First-principles data

When Ca2Pt in P-62m is calculated with r2SCAN, the DOS at EF with SOC is 0.35 per eV per atom and the SOC-corrected cohesive energy is 3.87 eV/atom.
When YTaFe2 in P4/mmm is calculated with r2SCAN, the DOS at EF with SOC is 0.84 per eV per atom and the SOC-corrected cohesive energy is 5.05 eV/atom.
We ran r2SCAN on HfPt4Al3 in R-3m and found that its DOS at EF with SOC is 0.29 per eV per atom and its SOC-corrected cohesive energy is 5.71 eV/atom.
When La2MgSn9 in P4/mmm is calculated with r2SCAN, the DOS at EF with SOC is 0.53 per eV per atom.
We ran r2SCAN on Ir3InB in R-3m and found that its DOS at EF with SOC is 0.59 per eV per atom.
We ran r2SCAN on RhIrPdPt in R3m and found that its DOS at EF with SOC is 1.22 per eV per atom.
We ran r²SCAN+U+rVV10 on TlMn3Br8 in R-3m and found that its DOS at EF with SOC is 0.26 per eV per atom.
We ran r²SCAN+rVV10 on La6Sb3Te2Se in C2/m and found that its DOS at EF with SOC is 0.41 per eV per atom.
We ran r2SCAN on Zn3Ga3Sn in P63/mmc and found that its DOS at EF with SOC is 0.33 per eV per atom.
When Mg13Pt2 in P-1 is calculated with r2SCAN, the DOS at EF with SOC is 0.35 per eV per atom and the SOC-corrected cohesive energy is 2.45 eV/atom.
When FrV2Br6 in C2/m is calculated with r²SCAN+U+rVV10, the DOS at EF with SOC is 0.41 per eV per atom.
When TaRh2Pd in P4/mmm is calculated with r2SCAN, the DOS at EF with SOC is 0.81 per eV per atom.
We ran r2SCAN on Ca6Pt2O in P21/c and found that its DOS at EF with SOC is 0.34 per eV per atom and its SOC-corrected cohesive energy is 4.05 eV/atom.
We ran r2SCAN on GdSnGe in Cmcm and found that its DOS at EF with SOC is 0.43 per eV per atom.
When Ta2NiRu5B2 in P4/mbm is calculated with r2SCAN, the DOS at EF with SOC is 0.44 per eV per atom and the SOC-corrected cohesive energy is 6.68 eV/atom.
When ScZrCu2Sn2 in P3m1 is calculated with r2SCAN, the DOS at EF with SOC is 0.43 per eV per atom.